Calculated properties

CuV5O12 [C2] / r2SCAN+U / cell volume per atom: 13.2 Å3/atom
Li4SrCa2Si2N6 [C2/m] / r²SCAN / cell volume per atom: 11.4 Å3/atom